First-principles data

formula & case & method & remark & result \\
\hline
amorphous Si$_{3}$N$_{4}$ with 4.3×10¹⁴ cm⁻² NH$_{2}$ and 4.3×10¹⁴ cm⁻² NH & reaction N-H* + Hf(NMe2)4 → N-Hf(NMe2)3* + HNMe2 (Hf(NMe2)4 = tetrakis(dimethylamido)hafnium) at a full inhibitor layer of methanesulfonic acid (bound by MeSO3H + NH2* → CH3SO3* + NH3; 3.4 per nm²), less one molecule per cell,, 1.16 nm² cell & r²SCAN+rVV10 & one patch of a glass that a learned potential made; the slab has a lower form & reacting H-N distance at the transition state (shortest of 4) 1.02 Å; reacting H-N distance at the transition state (longest of 4) 3.59 Å; reacting Hf-N distance at the transition state (shorter of two) 2.22 Å; reacting Hf-N distance at the transition state (longer of two) 2.68 Å \\
amorphous TiO$_{2}$ with 4.1 OH per 100 Å² of surface & reaction O-H* + Hf(NMe2)4 → O-Hf(NMe2)3* + HNMe2 (Hf(NMe2)4 = tetrakis(dimethylamido)hafnium) at a full inhibitor layer of acetylacetone (enol) (bound by Hacac + OH* → C5H7O2* + H2O; 2.0 per nm²), less one molecule per cell,, 1.46 nm² cell & r²SCAN+rVV10 & one patch of a glass that a learned potential made & reacting H-N distance at the transition state 1.99 Å; reacting Hf-O distance at the transition state 2.41 Å; reacting O-H distance at the transition state (shortest of 3) 1.00 Å; reacting O-H distance at the transition state (longest of 3) 1.51 Å; reacting Hf-N distance at the transition state 2.10 Å \\
amorphous HfO$_{2}$ with 6.7 OH per 100 Å² of surface & reaction [C4H9N]H* + Hf(NMe2)4 → [C4H9N]Hf(NMe2)3* + HNMe2 (Hf(NMe2)4 = tetrakis(dimethylamido)hafnium) at a full inhibitor layer of butylamine (bound by BuNH2 + OH* → C4H10N* + H2O; 4.2 per nm²), 1.19 nm² cell & r²SCAN+rVV10 & one patch of a glass that a learned potential made & reacting H-N distance at the transition state (shorter of two) 1.29 Å; reacting H-N distance at the transition state (longer of two) 1.40 Å; reacting Hf-N distance at the transition state (shorter of two) 2.25 Å; reacting Hf-N distance at the transition state (longer of two) 2.59 Å \\